Within r²SCAN, Pd12NbTi3 (P4/mmm, tetragonal) is found to have a net magnetization of 0.00 Bohr magnetons per atom.

C2H4N8O2Zn (C2/c, monoclinic) was studied in r2SCAN+rVV10, where its electron effective mass m* equals 5.00 m₀.

Within r²SCAN, TaLaN3 (C2/m, monoclinic) is found to have a valence-band separation Ev1 − Ev2 of 0.34 eV.

Y5GeS5 (C2/m) was studied in r²SCAN, where its DOS-weighted average of E − EF over occupied S 3p states equals -4.34 eV.